the gas-phase abstraction Ir(MeCp)(chd) + H → Ir(cyclo[C(CH2)CHCHCHCH])(chd) + H2 (chd: 1,3-cyclohexadiene) was studied in PW6B95-D3(BJ)//ωB97X-D3(BJ) (remark: the same calculation in ωB97M-V missed its lab check on transition metals' reaction enthalpies), where its ΔH<sub>rxn</sub> at 298 K equals -52.7 kJ mol⁻¹. the gas-phase reaction La(NMe2)3 + H2O → La(NMe2)2(OH) + HNMe2 was studied in ωB97M-V//PBE0-D3(BJ) (remark: not checked against measurements), where its enthalpy of reaction at 298 K equals -75.4 kJ mol⁻¹, its reaction Gibbs energy, Δ<sub>r</sub>G, at T = 298 K and p = 1 bar equals -87 kJ mol⁻¹, its reaction Gibbs energy, Δ<sub>r</sub>G, at T = 500 K and p = 1 bar equals -96 kJ mol⁻¹ and its reaction Gibbs energy, Δ<sub>r</sub>G, at T = 700 K and p = 1 bar equals -105 kJ mol⁻¹. the gas-phase reaction SiMe3(NHSiMe3) + NH3 → SiMe2(NH2)(NHSiMe3) + CH4 was studied in ωB97M(2)//PBE0-D3(BJ), where its enthalpy of reaction at 298 K equals -67.3 kJ mol⁻¹. Within r2SCAN-D4//PBE0-D3(BJ), the gas-phase reaction Ir(hfac)(CO)2 + H2 → IrH(CO)2 + Hhfac (hfac: hexafluoroacetylacetonato) (remark: not checked against measurements) is found to have an enthalpy of reaction at 298 K of 194.5 kJ mol⁻¹. the gas-phase reaction GaH2(NiPr2) → GaH2(NHiPr) + propene was studied in ωB97M(2)//PBE0-D3(BJ) (remark: not checked against measurements), where its enthalpy of reaction at 298 K equals 66.4 kJ mol⁻¹. Within ωB97M-V//PBE0-D3(BJ), the gas-phase reaction Ta(OEt)5 + H2S → Ta(OEt)4(SH) + EtOH (remark: not checked against measurements) is found to have an enthalpy of reaction at 298 K of 24.0 kJ mol⁻¹, a reaction Gibbs energy, Δ<sub>r</sub>G, at T = 298 K and p = 1 bar of 19 kJ mol⁻¹, a reaction Gibbs energy, Δ<sub>r</sub>G, at T = 500 K and p = 1 bar of 13 kJ mol⁻¹ and a reaction Gibbs energy, Δ<sub>r</sub>G, at T = 700 K and p = 1 bar of 7 kJ mol⁻¹. Within ωB97M(2)//PBE0-D3(BJ), the gas-phase reaction Zn(N(CH3)2)(C2H5) → ZnH(N(CH3)2) + C2H4 (remark: not checked against measurements) is found to have an enthalpy of reaction at 298 K of 103.7 kJ mol⁻¹. the gas-phase reaction Mo(CH2CHCH2)Cp(CO)2 → Mo(CH2CHCH2)(CO)2 + Cp was studied in optB88-vdW//PBE0-D3(BJ) (remark: not checked against measurements; a ground state's spin is unsure), where its enthalpy of reaction at 298 K equals 448.4 kJ mol⁻¹. the gas-phase reaction MoCl5 + B(OH)(OSiH3)2 → Mo(OB(OSiH3)2)Cl4 + HCl (second reactant: a molecular model of boron's hydroxyl; surface modeled: silica) was studied in PBE0-D3(BJ)//ωB97X-D3(BJ) (remark: not checked against measurements), where its ΔH<sub>rxn</sub> at 298 K equals -9.3 kJ mol⁻¹. Within PBE0-D3(BJ), the gas-phase reaction SiCl3(OiPr) → SiHCl3 + Me2CO (remark: not checked against measurements) is found to have an enthalpy of reaction at 298 K of 163.6 kJ mol⁻¹ and a reaction entropy at 298 K and 1 bar of 178 J/(mol K). the gas-phase reaction AlHMe2 + HF → AlMe2F + H2 was studied in PBE0-D3(BJ), where its enthalpy of reaction at 298 K equals -174.1 kJ mol⁻¹ and its reaction entropy at 298 K and 1 bar equals -14 J/(mol K). the gas-phase reaction CH2CHNH2 → C2H2 + NH3 was studied in optB88-vdW//PBE0-D3(BJ) (remark: not checked against measurements), where its enthalpy of reaction at 298 K equals 147.9 kJ mol⁻¹. Within r2SCAN-D4//PBE0-D3(BJ), the gas-phase reaction Pb(OEt)4 → PbH(OEt)3 + MeCHO (remark: not checked against measurements) is found to have an enthalpy of reaction at 298 K of 60.2 kJ mol⁻¹. Within ωB97M(2)//PBE0-D3(BJ), the gas-phase reaction Ru(EtCp)2 + NH3 → Ru(EtCp)(NH2) + EtCpH (remark: not checked against measurements) is found to have an enthalpy of reaction at 298 K of 324.0 kJ mol⁻¹. the gas-phase reaction Ga(nPr)Cl2 → GaHCl2 + propene was studied in ωB97M(2)//PBE0-D3(BJ) (remark: not checked against measurements), where its enthalpy of reaction at 298 K equals 119.6 kJ mol⁻¹. the gas-phase abstraction Ru(EtCp)(dmpd) + H → Ru(CH3C(CH2)CHC(CH2)CH2)(EtCp) + H2 (dmpd: 2,4-dimethylpentadienyl) was studied in PBE0-D3(BJ)//ωB97X-D3(BJ) (remark: the same calculation in ωB97M-V missed its lab check on transition metals' reaction enthalpies), where its ΔH<sub>rxn</sub> at 298 K equals -28.4 kJ mol⁻¹. the gas-phase reaction GaH2(vinyl) → GaH3 + C2H2 was studied in ωB97M(2)//PBE0-D3(BJ) (remark: not checked against measurements), where its enthalpy of reaction at 298 K equals 169.4 kJ mol⁻¹. the gas-phase reaction Ru(dmpd)2 → Ru(dmpd) + dmpd (dmpd: 2,4-dimethylpentadienyl) was studied in PBE0-D3(BJ) (remark: not checked against measurements), where its enthalpy of reaction at 298 K equals 436.3 kJ mol⁻¹ and its reaction entropy at 298 K and 1 bar equals 243 J/(mol K). Within r2SCAN-D4//ωB97X-D3(BJ), the gas-phase reaction Ru(chd)(CO)2 + Si(OH)(OSiH3)3 → RuH(OSi(OSiH3)3)(chd)(CO)2 (second reactant: a molecular model of a lone silanol; surface modeled: silica; chd: 1,3-cyclohexadiene) (remark: not checked against measurements; the path may end in a higher isomer of the product) is found to have a ΔH<sub>rxn</sub> at 298 K of -42.7 kJ mol⁻¹. the gas-phase reaction MoHCp(CO)3 → MoCp(CO)3 + H was studied in ωB97M(2)//PBE0-D3(BJ) (remark: not checked against measurements), where its enthalpy of reaction at 298 K equals 286.6 kJ mol⁻¹. Within CCSD(T)//ωB97X-D3(BJ), the homogeneous gas reaction GeH<sub>4</sub> + GeH<sub>2</sub> → GeH<sub>3</sub>GeH<sub>3</sub> (bond insertion) is found to have a ΔH<sub>rxn</sub> at 298 K of -191.7 kJ mol⁻¹. the gas-phase reaction Al(C2H5)2Br → Al(C2H5)2 + Br was studied in r2SCAN+rVV10//PBE0-D3(BJ) (remark: not checked against measurements), where its enthalpy of reaction at 298 K equals 439.9 kJ mol⁻¹. the gas-phase reaction In(dmap) + H2O → In(OH) + Hdmap (dmap: 1-dimethylamino-2-propoxo) was studied in r2SCAN-D4//PBE0-D3(BJ) (remark: not checked against measurements), where its enthalpy of reaction at 298 K equals 38.6 kJ mol⁻¹. the gas-phase reaction Cu(NEt2) → CuH + EtN=CHMe was studied in CCSD(T)//PBE0-D3(BJ) (remark: not checked against measurements), where its enthalpy of reaction at 298 K equals 67.0 kJ mol⁻¹. the gas-phase reaction SbH2(NMe2) → SbH3 + MeN=CH2 was studied in CCSD(T)//PBE0-D3(BJ) (remark: not checked against measurements), where its enthalpy of reaction at 298 K equals 69.7 kJ mol⁻¹. Within r2SCAN-D4//ωB97X-D3(BJ), the ligand redistribution Rh(CH<sub>2</sub>CHCH<sub>2</sub>)<sub>3</sub>(g) + Si<sub>2</sub>H<sub>6</sub>(g) → RhH(CH<sub>2</sub>CHCH<sub>2</sub>)<sub>2</sub>(g) + CH<sub>2</sub>CHCH<sub>2</sub>SiH<sub>2</sub>SiH<sub>3</sub>(g) (remark: not checked against measurements) is found to have a ΔH<sub>rxn</sub> at 298 K of 28.7 kJ mol⁻¹. Within CCSD(T)//PBE0-D3(BJ), the gas-phase reaction GaH2(OH) → GaH + H2O (remark: not checked against measurements) is found to have an enthalpy of reaction at 298 K of 121.3 kJ mol⁻¹. the gas-phase reaction GeH2 → Ge + H2 was studied in CCSD(T)//PBE0-D3(BJ) (remark: not checked against measurements), where its enthalpy of reaction at 298 K equals 121.1 kJ mol⁻¹. the gas-phase reaction In(iBu)3 → InH(iBu)2 + Me2C=CH2 was studied in ωB97M(2)//PBE0-D3(BJ) (remark: not checked against measurements), where its enthalpy of reaction at 298 K equals 86.3 kJ mol⁻¹. Within CCSD(T)//ωB97X-D3(BJ), the ligand redistribution PtF<sub>6</sub>(g) + AlH(CH<sub>3</sub>)<sub>2</sub>(g) → PtHF<sub>5</sub>(g) + Al(CH<sub>3</sub>)<sub>2</sub>F(g) (remark: not checked against measurements; a large T1 diagnostic; a species has a lower, rearranged form; strong spin-orbit coupling is left out) is found to have a ΔH<sub>rxn</sub> at 298 K of -288.1 kJ mol⁻¹. Within ωB97M-V//PBE0-D3(BJ), the gas-phase reaction ZnH(hmds) → Zn + SiMe3(NHSiMe3) (hmds: bis(trimethylsilyl)amido) (remark: not checked against measurements) is found to have an enthalpy of reaction at 298 K of 28.1 kJ mol⁻¹, a reaction Gibbs energy, Δ<sub>r</sub>G, at T = 298 K and p = 1 bar of -9 kJ mol⁻¹, a reaction Gibbs energy, Δ<sub>r</sub>G, at T = 500 K and p = 1 bar of -35 kJ mol⁻¹ and a reaction Gibbs energy, Δ<sub>r</sub>G, at T = 700 K and p = 1 bar of -61 kJ mol⁻¹. the gas-phase reaction Al(hfac)Cl2 → Al(hfac)Cl + Cl (hfac: hexafluoroacetylacetonate) was studied in r2SCAN-D4//PBE0-D3(BJ) (remark: not checked against measurements), where its enthalpy of reaction at 298 K equals 437.1 kJ mol⁻¹.